Computed values

DFT (r2SCAN) gives NaLiZnO<sub>2</sub> [P3m1] an energy of formation of -1.76 eV/atom. rSCAN gives Ca<sub>3</sub>Al<sub>2</sub>Se<sub>6</sub> [R3] (remark: doubtful: it includes the strain energy of another functional's geometry) an energy of formation of -1.56 eV/atom. PET-MAD-S 1.6 (machine-learned potential) predicts that NaGaSe<sub>2</sub> [I-42d] has an energy of formation of -1.02 eV/atom. hybrid DFT (HSE06) predicts that Hg<sub>4</sub>Cd<sub>3</sub>Se<sub>2</sub>Te<sub>5</sub> [R3m] has an energy of formation of -0.43 eV/atom.